Calculated properties

Experimentally, Tl2WCl6 (Fm-3m) has a = 9.87 Å (K2PtCl6 type). r2SCAN gives Tl2WCl6 (Fm-3m) a density of 5.635 g/cm³, a mean distance to the nearest neighbour of 2.611 Å, a lattice constant a of 9.828 Å and a mean distance from the W site to its 6 nearest neighbours of 2.364 Å.
HSE06 predicts that MgCd3S2Se2 (R3m, no. 160) has a density of 4.569 g/cm³, a mean distance to the nearest neighbour of 2.549 Å, a lattice constant a of 4.220 Å, a lattice constant c of 41.26 Å and a mean distance from the Mg site to its first shell of neighbours of 2.446 Å.
PBEsol gives nickel metavanadate (C2/m, no. 12) a density of 3.857 g/cm³, a mean distance to the nearest neighbour of 1.720 Å, a lattice constant a of 9.631 Å, a lattice constant b of 3.226 Å, a lattice constant c of 7.111 Å and a β of the conventional cell of 91.15 °.
HSE06 gives Ba4AsI5 (C2/m) a density of 4.181 g/cm³, a mean distance to the nearest neighbour of 3.398 Å, a lattice constant a of 21.59 Å, a lattice constant b of 4.974 Å, a lattice constant c of 9.694 Å and a β of the conventional cell of 106.2 °.